Simulation summary

| formula | system | method | remark | result |
|---|---|---|---|---|
| SiO₂-on-silicon system with (111) substrate orientation | interstitial H (charge -1; 8.5 Å into the Si from the interface; nearest its centre are H at 0.0 Å, Si at 1.7 Å and Si at 2.4 Å) in a stack | PBEsol on HSE06 geometries | atoms' shifts narrowly missed their lab check; one small model of the interface | defect-induced Si 2p BE shift in the initial-state approximation (one atom, 1.7 Å from the defect center) -0.47 eV; defect-induced Si 2p BE shift in the initial-state approximation (one atom, 2.4 Å from the defect center) -0.36 eV; initial-state contribution to the defect-induced Si 2p binding-energy shift ΔEB, averaged over 2 atoms at a distance of 2.5 Å from the defect center -0.35 eV; initial-state contribution to the defect-induced Si 2p binding-energy shift ΔEB, averaged over 2 atoms at a distance of 2.6 Å from the defect center -0.46 eV; defect-induced Si 2p BE shift in the initial-state approximation (one atom, 2.7 Å from the defect center) -0.47 eV; initial-state contribution to the defect-induced Si 2p binding-energy shift ΔEB, averaged over 3 atoms at a distance of 2.9 Å from the defect center -0.30 eV |
| Si(001)/SiO₂/HfO₂ stack | interstitial H (charge -1; 1.4 Å into the amorphous SiO2 from the Si/SiO2 interface at the channel's upper face; nearest its centre are H at 0.0 Å, Si at 1.5 Å and O at 2.4 Å) in a stack | PBEsol on HSE06 geometries | atoms' shifts narrowly missed their lab check; one small model of the interface | defect-induced Si 2p BE shift in the initial-state approximation (one atom, 1.5 Å from the defect center) -0.54 eV; defect-induced O 1s BE shift in the initial-state approximation (one atom, 2.4 Å from the defect center) -0.34 eV; defect-induced O 1s BE shift in the initial-state approximation (one atom, 2.5 Å from the defect center) -0.37 eV; initial-state Si 2p BE shift due to the defect for the atom with the lower of 2 distinct values 3.0 Å from its center -0.43 eV; defect-induced initial-state Si 2p binding-energy shift for one atom 3.0 Å from the defect center (higher-valued of 2 site types at that distance) -0.28 eV; defect-induced O 1s BE shift in the initial-state approximation (one atom, 3.2 Å from the defect center) 0.01 eV |